First-principles data

tetragonal Pd5Ag4 intermetallic (space group I4/mmm, tetragonal)
functional: PBEsol
remark: doubtful: two programs disagree under PBEsol
n(193 nm): 0.944

rhombohedral InGa6P3As4 (space group R3m, rhombohedral), (0001) plane strained biaxially by +2%
functional: PBEsol
computed E_g (direct): 0.448 eV

cubic Pb2HfNbO6 (lead hafnium niobium oxide) (space group Fm-3m, cubic)
functional: SevenNet-0 (machine-learned potential)
energy difference ΔE with respect to the P4/mmm phase: 7.99 meV atom⁻¹

cubic TiFe2Ge (titanium iron germanide) (space group Fm-3m, cubic), lattice parameters set to HfFe2Ge values
functional: PBEsol
net magnetization: 0.00 μB/atom

triclinic Ba4Cu2Au intermetallic (space group P1, triclinic), atomic ordering with Cm symmetry
functional: r2SCAN
crystallographic density D_x: 5.326 g/cm3
mean nearest-neighbour (NN) spacing: 2.907 angstrom

PbZnSeTe (space group P2/m)
functional: r2SCAN
mean atomic volume: 26.4 Å³ per atom

tetragonal Ca2ScTaO6 (calcium scandium tantalum oxide) (space group P4/mmm, tetragonal)
functional: r2SCAN
remark: doubtful
reciprocal of the direction-averaged inverse hole effective mass: 1.385 m0

cubic MoCr4In intermetallic (space group F-43m, cubic), lattice parameters set to MoCr4Al values
functional: PET-OMat-S (machine-learned potential)
polycrystalline longitudinal sound velocity: 6.746 km s⁻¹
aggregate shear-wave velocity V_S: 3.449 km s⁻¹
Debye temperature from elastic constants: 490.4 K